Simulation summary

Crystal	Space group	Case	Theory	Result
monoclinic Sr5Zn6	C2/m	point defect Li_Zn (site 3 of 3), substituted fraction x = 1/18	r2SCAN	cell length a 4.537 Å; unit-cell edge length b 32.04 Å; lattice parameter c 4.548 Å; average distance from the dopant site to its 3 nearest neighbors 2.732 Å; atomic volume change ΔΩ/Ω0 1.058 %
orthorhombic Cu3O6V(110) surface	Cmc2_1	t_film = 13.2 Å	r2SCAN	ionization potential (IP) 6.6 eV